Calculated properties

| Formula | System | Theory | Remark | Result |
|---|---|---|---|---|
| *CFO → *CF + *O over Ru(0001) | - | harmonic transition-state theory on r²SCAN+rVV10//rev-vdW-DF2 | the same calculation in rev-vdW-DF2 missed its lab check on barriers | log10 of the forward rate constant in s⁻¹ at 200 °C 0.0; log10 of the forward rate constant in s⁻¹ at 300 °C 2.2; log10 of the forward rate constant in s⁻¹ at 400 °C 3.8; log10 of the site-normalized backward rate constant in s⁻¹ at unit coverages, 300 °C -6.6 |
| *CH<sub>3</sub>C → *CH<sub>2</sub>C + *H over Rh(211) | - | harmonic transition-state theory on optB88-vdW//rev-vdW-DF2 | the same calculation in rev-vdW-DF2 missed its lab check on barriers | log10 of the forward rate constant in s⁻¹ at 200 °C 5.6; log10 of the forward rate constant in s⁻¹ at 300 °C 6.8; log10 of the forward rate constant in s⁻¹ at 400 °C 7.7; log10 of the site-normalized backward rate constant in s⁻¹ at unit coverages, 300 °C 6.2 |
| reaction Mo(CH2CHCH2)Cp(CO)2* + O* → MoCp(CO)2* + CH2CH(CH2)O* on Mo(321) | - | harmonic transition-state theory on optB88-vdW//rev-vdW-DF2 | the same calculation in rev-vdW-DF2 missed its lab check on barriers; the barrier may be far too high, as the path may not begin at the reactant's lowest pose; only an estimate, as no saddle converged | log10 of the forward rate coefficient in s⁻¹ per surface site at 200 °C, for unit coverages of the reactants -20.2; log10 of the forward rate coefficient in s⁻¹ per surface site at 300 °C, for unit coverages of the reactants -14.3; log10 of the forward rate coefficient in s⁻¹ per surface site at 400 °C, for unit coverages of the reactants -10.2; log10 of the site-normalized backward rate constant in s⁻¹ at unit coverages, 300 °C -10.2 |
| reaction Hhfac* → hfac* + H* on Ir(111) | Hhfac: hexafluoroacetylacetone (enol), hfac: hexafluoroacetylacetonate | harmonic transition-state theory on RPBE//rev-vdW-DF2 | the reactant is unbound in this method, so this means little | log10 of the forward rate constant in s⁻¹ at 200 °C 8.7; log10 of the forward rate constant in s⁻¹ at 300 °C 9.5; log10 of the forward rate constant in s⁻¹ at 400 °C 10.2 |
| Ti(NH2)I3* → TiI3* + NH2* on N/Ti-terminated TiN(100) | - | harmonic transition-state theory on r²SCAN+rVV10//rev-vdW-DF2 | the same calculation in rev-vdW-DF2 missed its lab check on barriers | log10 of the forward rate constant in s⁻¹ at 200 °C -3.6; log10 of the forward rate constant in s⁻¹ at 300 °C -0.6; log10 of the forward rate constant in s⁻¹ at 400 °C 1.5; log10 of the site-normalized backward rate constant in s⁻¹ at unit coverages, 300 °C 10.4 |